First-principles data

| Formula | System | Functional | Remark | Length of the shortest aluminum–aluminum bond [Å] | Maximum bond distance r_max(Al–Al) [Å] | Distance from surface Al to the bonded Ru atom of the adsorbate [Å] |
|---|---|---|---|---|---|---|
| clean Al(111) | surface Al atom (bonded to 9 Al, and to Ru of the adsorbate; 0.1 Å above the adsorbate-free surface's top heavy atom) beside the adsorbed product of the step RuCp2 → Ru(C5H5)* + C5H5*, surface concentration Γ = 0.91 nm⁻² | r2SCAN+rVV10 | the product may have lower forms | 2.85 | 2.99 | 2.54 |